a near-interface Si dangling bond with three O neighbours in SiO2/Si(001) (model 2) (2.6 Å into the amorphous SiO2 from interface 1, total charge 0, reaction: Si-H + H′2 → Si-H′ + HH′) was studied in r2SCAN meta-GGA (remark: one path at one site in one model; the same calculation in HSE06 missed its lab check), where its E(initial) w.r.t. isolated passivated site (q = 0) + gas-phase H2 equals -0.03 eV, its TS energy vs. isolated neutral passivated site + H2(g) equals 2.71 eV and its energy of the final state with respect to the neutral passivated site alone and a free H2 molecule equals 0.00 eV. Within HSE06 hybrid DFT, a near-interface N dangling bond with three Ga back bonds for SiO2 on polar-oriented GaN (1.0 Å into the GaN from interface 2, the N face, (000-1), of GaN against SiO2, total charge 0, reaction: among the atoms of N-H + H′2, a step that breaks H-H and forms N-H and Si-H) (remark: one path at one site in one model; not checked against measurements) is found to have an E(initial) w.r.t. isolated passivated site (q = 0) + gas-phase H2 of 1.44 eV and an energy of the final state with respect to the neutral passivated site alone and a free H2 molecule of 1.44 eV. Within HISS, an N dangling bond (backed by two Ga and one Al) near the interface of Si3N4 on the polar faces of Al0.25Ga0.75N (1.0 Å into the Al0.25Ga0.75N from interface 2, the N face, (000-1), of Al0.25Ga0.75N against Si3N4, total charge 0, reaction: N-H + H′2 → N-H′ + HH′) (remark: one path at one site in one model; an end point may not be fully relaxed; not checked against measurements) is found to have an E(initial) w.r.t. isolated passivated site (q = 0) + gas-phase H2 of 0.81 eV. an N dangling bond (backed by two Si and one Ga) near the interface of Si3N4 on the polar faces of GaN (1.1 Å into the amorphous Si3N4 from interface 1, the Ga face, (0001), of GaN against Si3N4, total charge 0, reaction: N-H + H′2 → N-H′ + HH′) was studied in HISS (remark: one path at one site in one model; not checked against measurements), where its E(initial) w.r.t. isolated passivated site (q = 0) + gas-phase H2 equals 0.91 eV, its TS energy vs. isolated neutral passivated site + H2(g) equals 4.01 eV and its energy of the final state with respect to the neutral passivated site alone and a free H2 molecule equals 0.91 eV. a near-interface Si dangling bond backed by three Si, Si2N2O on Si(001) (1.0 Å into the Si from interface 2, total charge 0, reaction: Si-H + H′2 → Si-H′ + HH′) was studied in HISS (remark: one path at one site in one model; the same calculation in HSE06 missed its lab check), where its E(initial) w.r.t. isolated passivated site (q = 0) + gas-phase H2 equals 0.81 eV, its TS energy vs. isolated neutral passivated site + H2(g) equals 2.86 eV and its energy of the final state with respect to the neutral passivated site alone and a free H2 molecule equals 0.81 eV. Within HISS, an O dangling bond (backed by one Si) near the interface of SiO2 on the polar faces of 4H-SiC (3.3 Å into the amorphous SiO2 from interface 1, the Si face, (0001), of 4H-SiC against SiO2, total charge 0, reaction: O-H + H′2 → O-H′ + HH′) (remark: one path at one site in one model; the same calculation in HSE06 missed its lab check) is found to have an E(initial) w.r.t. isolated passivated site (q = 0) + gas-phase H2 of 0.15 eV, a TS energy vs. isolated neutral passivated site + H2(g) of 3.40 eV and an energy of the final state with respect to the neutral passivated site alone and a free H2 molecule of 0.08 eV. Within HSE06 hybrid DFT, a Ga dangling bond (backed by two As and one O) near the interface of Al2O3 on Ga-terminated GaAs(001) (0.8 Å into the GaAs from interface 1, the upper cation-terminated (001) face of GaAs against Al2O3, total charge 0, reaction: Ga-H + H′2 → Ga-H′ + HH′) (remark: one path at one site in one model; the start was held apart, and is no minimum; not checked against measurements) is found to have an E(initial) w.r.t. isolated passivated site (q = 0) + gas-phase H2 of 1.66 eV. Within r2SCAN+rVV10, a Si dangling bond (backed by three Si, a model of the Pb1 centre) near the interface of Si4O5N2 on Si(001) (1.0 Å into the Si from interface 2, total charge 0, reaction: Si-H + H′2 → Si-H′ + HH′) (remark: one path at one site in one model; an end point may not be fully relaxed; the same calculation in HSE06 missed its lab check) is found to have an E(initial) w.r.t. isolated passivated site (q = 0) + gas-phase H2 of 0.33 eV, a TS energy vs. isolated neutral passivated site + H2(g) of 3.53 eV and an energy of the final state with respect to the neutral passivated site alone and a free H2 molecule of 0.33 eV.